Simulation summary

Formula & System & Method & Remark & 1 - p (0 for a specular surface) & Slope of film resistivity versus inverse thickness per surface, thick-film limit [μΩ cm nm] \\
\hline
face-centered cubic Rh(100) coated with a thin melt-quenched SiOCH film & overlayer of 47 atoms/nm², configurational average (n = 2), 116 Å² surface supercell & PBEsol + Boltzmann transport & the same calculation in r2SCAN missed its lab check; a learned potential made the layer & 0.757 & 5.08 \\
N-covered fcc Ir(111), 7.8 N atoms nm⁻², random deposition followed by annealing & ensemble average over 2 supercells, each 102 Å² in surface area & PBEsol + SOC + Boltzmann transport & the same calculation in r2SCAN missed its lab check & 0.855 & 5.33 \\